Simulation summary

Compound  Space group  System  Method  Remark  Result
amorphous In-Ga-Zn-O (In:Ga:Zn = 3:1:1)  -  In atom (bonded to 5 O; 3.33 Å from the defect) at interstitial H (charge -1; as H on metal; nearest metals In at 1.8 Å, Zn at 1.9 Å, Ga at 2.7 Å, In at 2.9 Å and In at 3.3 Å)  r2SCAN meta-GGA  such values missed their lab check, which had only other elements; a learned potential made the glass; usually not the lowest form at this charge  quadrupole coupling C_Q of ¹¹⁵In -106 MHz; field-gradient asymmetry η 0.34
bare TiN(100) slab  -  WCl5 adsorbed on a full inhibitor layer of acetic acid (bound by AcOH → C2H3O2* + ½ H2; 5.6 per nm²), 1.78 nm² cell  transition-state theory on r2SCAN+rVV10  not checked against measurements; each molecule is taken to wait as the bound ion; the adsorbed precursor is ionized, so this holds only at about one per cell; with estimated vibrations  Arrhenius activation energy of molecular desorption (400 °C) 1.29 eV; log10 of the prefactor of molecular desorption in s⁻¹ (400 °C) 17.0; log10 of the rate constant of molecular desorption in s⁻¹ (250 °C) 4.5; log10 of the rate constant of molecular desorption in s⁻¹ (400 °C) 7.3; log10 of the rate constant of molecular desorption in s⁻¹ (550 °C) 9.0
the gas-phase reaction Nb(OtBu)5 → Nb(OH)(OtBu)4 + Me2C=CH2  -  -  transition-state theory on PBE0-D3(BJ)//ωB97M-V  not checked against measurements  log10 of the high-pressure rate constant in s⁻¹ (200 °C) -8.5; log10 of the high-pressure rate constant in s⁻¹ (300 °C) -4.5; log10 of the high-pressure rate constant in s⁻¹ (400 °C) -1.8
bare β-Si3N4(0001)  -  reaction HfCl4 → HfCl3* + Cl* (dissociative adsorption), 1.50 nm² cell  ωB97M-V//r2SCAN+rVV10  r2SCAN+rVV10 missed its lab check on barriers; a higher saddle may lie on the way; other bonds change too; the saddle covers only a later part of the step  activation barrier (from the start of the path) 1.74 eV; transition-state energy (relative to the separated reactants) -3.78 eV; reverse barrier 2.26 eV
electron-impact cracking of SeO3 gas to SeO2⁺ + O + 2e⁻  -  -  r2SCAN-D4//ωB97X-D3(BJ)  not checked against measurements  thermochemical threshold energy at 0 K 13.71 eV
Mn + Ir system (two neutral atoms in free space)  -  lowest electronic state found, relative to the separate atoms  scalar-relativistic LDA  not checked against measurements; lacks spin-orbit coupling, which matters here  interaction energy (1 Å apart) 132.7 eV; interaction energy (1.1 Å apart) 77.29 eV; interaction energy (1.2 Å apart) 43.62 eV; interaction energy (1.3 Å apart) 23.39 eV; interaction energy (1.4 Å apart) 11.42 eV; interaction energy (1.5 Å apart) 4.444 eV
HfZrO4  Pc  interstitial O, polar orthorhombic phase, Hf and Zr in alternate (001) planes, charge +1, spin 1/2, about C1 symmetry, nucleus: O with 2 Zr at 2.13 to 2.32 Å and 2 Hf at 2.15 to 2.23 Å, 2.57 Å from the atom with the most spin  PBEsol on HSE06 geometries  this charge is never the stable one  isotropic ¹⁷O hyperfine coupling a -3.30 MHz; axial ¹⁷O hyperfine coupling b (A∥ = a + 2b) -3.37 MHz; quadrupole coupling eQVzz/h of ¹⁷O -1.09 MHz; net spin on the atom (in its Voronoi cell) 0.019 electrons
Na + Pd system (two neutral atoms in free space)  -  lowest electronic state found, spin-unrestricted  scalar-relativistic r2SCAN  -  net number of unpaired spins (0.2 Å apart) 3; net number of unpaired spins (0.25 Å apart) 3; net number of unpaired spins (0.3 Å apart) 3; net number of unpaired spins (0.35 Å apart) 3; net number of unpaired spins (0.4 Å apart) 1; net number of unpaired spins (0.45 Å apart) 1
hafnium orthosilicate (HfSiO4)  I4_1/amd  complex of F substituting for O and a H interstitial, charge 0, C1 symmetry  PBEsol at r2SCAN's lattice  -  bond length H-Si (at the defect, 96-site cell, one k-point) 1.481 Å; bond length F-H (at the defect, 96-site cell, one k-point) 2.041 Å
one Y atom on free-standing monolayer 1H-WS2 with one S vacancy in the upper face  -  where it lands from above, in a periodic sheet of 80 atoms  r2SCAN+rVV10  -  highest filled level relative to the vacuum (on the atom's side) -4.73 eV; lowest empty level relative to the vacuum (on the atom's side) -4.18 eV
reaction H2NO(g) → HNO(g) + H(g)  -  -  r2SCAN-D4//ωB97X-D3(BJ)  not checked against measurements  bond dissociation energy at 0 K 2.96 eV
reaction MoO(OH)* + H* → MoO* + H2O* on the Mo(111) surface  -  -  r2SCAN+rVV10//rev-vdW-DF2  this method puts whole depositions too far uphill  reaction energy (each species adsorbed separately) 1.61 eV
one Ag atom on suspended graphene with a hexa-vacancy comprising one hexagonal ring  -  -  RPBE on r2SCAN+rVV10 geometries  the same calculation in r2SCAN+rVV10 missed its lab check  binding energy (at its deepest site, against the free atom, positive if bound) 4.16 eV; energy relative to an adatom on the pristine sheet (at its deepest site) -4.41 eV
gas-phase dissociation In(iPr)2⁺ → In(iPr) + iPr⁺  -  -  ωB97M-V//ωB97X-D3(BJ)  not checked against measurements  dissociation energy at 0 K 2.43 eV
thermal atomic layer deposition of Ru on Ru(0001) from RuCl4 and H2, with RuCl4 dosed first  -  doses: 10 Pa for 2 s then 100 Pa for 10 s, with 5 s purges  a mean-field microkinetic model on RPBE//rev-vdW-DF2 (worse than guessing on published processes)  this model missed its lab check; no growth of Ru; that may be false, as this functional puts deposition too far uphill  net Ru growth per cycle (100 °C) 0.063 atoms/nm²
baddeleyite-type hafnium dioxide  -  complex of Al substituting for Hf and a H interstitial, charge -1, spin 1/2, about C1 symmetry, nucleus: Hf with 7 O at 2.05 to 2.36 Å and 1 H at 2.56 Å, with the most spin  PBEsol on HSE06 geometries  this charge is never the stable one  net spin on the atom (in its Voronoi cell) 0.221 electrons
otherwise H-passivated 4H-SiC(000-1) surface with bilayer-high steps  -  reaction SiCl4(g) → SiCl3* + Cl* (dissociative adsorption; SiCl3 goes to the C atom and Cl to the Si atom) at an atom of a step's edge and a top atom bonded to it (bare Si and bare C), 2.62 nm² cell  HSE06-D3(BJ)//r2SCAN+rVV10  not checked against measurements  adsorption energy before reaction (negative if bound) -0.58 eV; reaction energy (from the separated reactants to the product) -3.70 eV
gaseous SiMe(NH2)  -  name: amido(methyl)silicon  CCSD(T)//ωB97X-D3(BJ)  not checked against measurements  vertical ionization energy 8.41 eV; adiabatic ionization energy 7.97 eV
ordered Sc0.125Al0.875N  Cm  Ta interstitial, an ordered alloy, in the growth that favours it most, with chemical potentials relative to the elements of -0.43 eV for Ta  r2SCAN with HSE06 band edges  a lower state may be missing; not converged with the cell's size; the host itself is unstable; the chemical potentials are unsure; not checked against measurements  formation energy with Fermi level at valence band top (charge -1) 15.14 eV
bilayer of α-In2Se3-type In2S3 (fourfold side up) on α-In2Se3-type In2S3 (fourfold side down) in AbBcA AbCcA stacking  -  sites lettered from the bottom, anions in capitals  r2SCAN+rVV10  not checked against measurements  energy relative to AbBcA BcAaB stacking 91.97 meV per unit cell; interlayer spacing between the facing atomic planes 3.778 Å
YF3(010) slab  -  reaction YCl* + 2 F* → Y vacancy + YF2Cl(g) at a top Y atom (originally bonded to 8 F), 1.66 nm² cell  HSE06-D3(BJ)//r2SCAN+rVV10  not checked against measurements  desorption energy of the etch product 5.91 eV
gas-phase dissociative ionization e⁻ + AlMe(OH)2 → Al(OH)2 + CH3⁺ + 2 e⁻  -  -  CCSD(T)//ωB97X-D3(BJ)  not checked against measurements  thermochemical threshold energy at 0 K 13.40 eV
Bi-doped, O-deficient anatase TiO2 (2 Bi_Ti + 1 V_O in 12 f.u.)  -  lowest arrangement found, stress-free, space group P1  HSE06 on r2SCAN+rVV10 geometries  not checked against measurements; the anatase cell is partly reconstructed  calculated band gap 3.7 eV
amorphous indium-gallium oxide (1:1 In:Ga)  -  O atom (neighbours Ga at 1.84 Å (which has 4 O), Ga at 1.92 Å (4 O), In at 2.09 Å (5 O); 2.4 Å from the defect) at an O vacancy (charge +2; the missing O was bonded to 2 In and 1 Ga; nearest metals In at 2.2 Å, In at 2.2 Å, Ga at 2.3 Å, Ga at 3.5 Å and Ga at 3.5 Å)  HSE06 ΔSCF on r2SCAN geometries  not checked against measurements; a learned potential made the glass; without the cell's charged background, about 0.2 eV higher per unit of positive charge  core-level O 1s binding-energy shift (relative to its element's mean in the defect-free film) 1.11 eV